First-principles data

Q: What does WC give for AuCu7In4 in P2/m (with the lattice vectors of Ni7AuIn4)?
A: The density of states within about 0.4 eV of the Fermi level is 0.220 states/eV per atom.

Task: estimate the DFT-r2SCAN result for AgAl in P4/mmm.
Answer: bulk modulus 101 GPa

Q: What does MACE-MPA-0 (machine-learned potential) give for LaO6RuSr2 in R-3?
A: The shear modulus (Hill average) is 35.23 GPa, the Young's modulus (Hill average) is 95.89 GPa, the elastic constant C11 is 197.9 GPa, the elastic constant C12 is 97.97 GPa, the elastic constant C13 is 73.99 GPa and the elastic constant C33 is 160.0 GPa.

Q: What does DFT-PBEsol give for FeGeSi in Cmmm (biaxially strained by -1% in the (001) plane)?
A: The longest distance from Fe to its first shell of neighbours is 2.522 Å and the strain normal to the (001) plane is 0.583 %.

Q: What does CHGNet 0.3.0 (machine-learned potential) give for NbPtYZn in Pm (biaxially strained by -0.5% in the (001) plane) (remark: doubtful: it relaxed to a cell whose proportions differ from the given one's by over 8%)?
A: The energy relative to the unstrained cell is 0.422 meV/atom and the mean in-plane stress, positive in tension is -0.630 GPa.

Task: estimate the DFT-PBE result for AlCu3In2O6 in C2/m.
Answer: shortest distance from O to its first shell of neighbours 1.831 Å

Q: What does DFT-PBEsol give for AlCuLa4O8 in C2/m (+2.4% biaxial strain in (010), no Poisson relaxation)?
A: The energy relative to the unstrained cell is 13.31 meV/atom and the mean in-plane stress, positive in tension is 6.647 GPa.

Task: estimate the DFT-PBE result for Sr2CaWO6 in Fm-3m (remark: doubtful: it includes the strain energy of another functional's geometry).
Answer: energy relative to the P21/c structure 58.71 meV/atom